Calculated properties

* BaSrAlGa3O8 [P3]: r2SCAN (remark: doubtful: the cell and its end members may not have kept one structure) energy of mixing from BaSrAl4O8 and BaSrGa4O8 in the P-31m structure 1.108 meV/atom